First-principles data

## C<sub>11</sub>H<sub>12</sub>N<sub>2</sub>O [#4]
HSE06 results
computed smallest direct gap: 4.50 eV
computed SOC-corrected band gap: 4.50 eV

## CaBiCuSe<sub>3</sub> [#11]
r²SCAN+rVV10 results
electron occupation of the 6s subshell per bismuth atom: 2.0
occupied Bi 6s band centre relative to the VBM: -10.91 eV
electron occupation of the 6p subshell per bismuth atom: 2.2
electron occupation of the 3d subshell per copper atom: 9.8
occupied Cu 3d band centre relative to the VBM: -2.06 eV
electron occupation of the 4p subshell per selenium atom: 4.9

## AgAsSeS [#6]
r²SCAN results
imaginary dielectric function ε<sub>2</sub> (interband only) at 3 eV: 11
imaginary dielectric function ε<sub>2</sub> (interband only) at 5 eV: 8.7

## RaHf(PO<sub>4</sub>)<sub>2</sub> [#12]
HSE06 results
computed bandgap: 6.73 eV